Computed values

hydroxylated monoclinic HfO2(-111) surface (2.3 terminal OH/nm², 2.3 bridging OH/nm²), surface Hf atom (bonded to 6 O, and to O of the adsorbate; 1.5 Å below the adsorbate-free surface's top heavy atom; one of 2 alike) beside intact adsorbed acetylacetone (enol), at a coverage of 0.76/nm² | r2SCAN on r2SCAN+rVV10 geometries (remark: at best metastable, as a reacted form is lower; a bond of the surface opens) | ground-state QTAIM charge of Hf 2.69 e | Bader atomic charge q(Hf) in the core-hole final state, hole charge counted 2.82 e